Calculated properties

At the r²SCAN level, migration of the Ir interstitial in MoN (space group Pnma) (axes b < c < a) shows a Bader charge of Ir (at the transition state) of -0.18 e, a magnetic moment of Ir (at the transition state) of 0 μB, a relaxation volume (at the transition state) of 25.0 Å³, a shortest Ir-N distance (at the transition state) of 1.83 Å and a shortest Ir-Mo distance (at the transition state) of 2.26 Å.
According to r²SCAN, Ir on V's site in V2N (space group P-31m) has a Bader charge of Ir of -0.56 e, a magnetic moment of Ir of 0 μB, a relaxation volume of 2.7 Å³ and a shortest Ir-N distance of 2.00 Å.
At the r²SCAN level, an extra Ir atom in amorphous GeS2 (charge -1, mean over cells' lowest sites) (remark: a learned potential made the glass; the guest binds to a flaw of the glass in some cells) shows a Bader charge of Ir of 0.03 e and a net spin moment of 0.0 μB.
At the r²SCAN level, an Ir atom dissolved interstitially in amorphous SrTiO3 (charge +1, mean over cells) (remark: a learned potential made the glass) shows a Bader charge of Ir (at the transition state of migration) of 0.40 e, a net spin moment (at the transition state of migration) of 0.0 μB, a distance from Ir to its nearest atom (at the transition state of migration) of 1.94 Å and a strain energy of the glass (at the transition state of migration) of 2.76 eV.
At the r²SCAN level, Ir substituting for Al (IrAl) in Ta2AlC (space group P6_3/mmc) shows a Bader charge of Ir of -2.68 e, a magnetic moment of Ir of 0 μB, a relaxation volume of 1.5 Å³, a shortest Ir-Al distance of 2.61 Å and a shortest Ir-Ta distance of 2.76 Å.
At the r²SCAN level, an extra Ir atom in borophosphosilicate glass with three B and two P to 14 Si (charge +1, mean over cells' lowest sites) (remark: the glass is a bond-switching model) shows a Bader charge of Ir of 0.66 e and a net spin moment of 2 μB.
According to r²SCAN, an extra Ir atom in low-density amorphous SiO2 (charge -1, mean over cells' lowest sites) (remark: the glass is a bond-switching model) has a Bader charge of Ir of -0.78 e and a net spin moment of 0.0 μB.
At the r2SCAN on r2SCAN+rVV10 geometries level, a surface Ir atom (bonded to H and 9 Ir; 1.2 Å below the adsorbate-free surface's top heavy atom) beside intact adsorbed AlH3(NMe3) on Ir(111) surface with a 1/4 ML (2×2) oxygen overlayer in fcc hollow sites (coverage 0.98 per nm²) (remark: at best metastable, as a reacted form is lower) shows a Bader charge of Ir (ground state) of -0.04 e and a Bader charge of Ir (with the core hole, counting its charge) of -0.20 e.